Simulation summary

## ordered Ta0.5Nb0.5Ru3 (space group I4/mmm, no. 139), neutral V_Nb, 32-atom simulation cell, with respect to the elemental phases
MS0 results
remark: doubtful: it includes the strain energy of another functional's geometry
formation energy E_f: 4.95 eV

## La5Ga2Sn (space group I4/mcm), neutral Sn-on-Ga antisite, 32-atom cell, from the pure elements
SevenNet-0 (machine-learned potential) results
formation energy E_f: -0.56 eV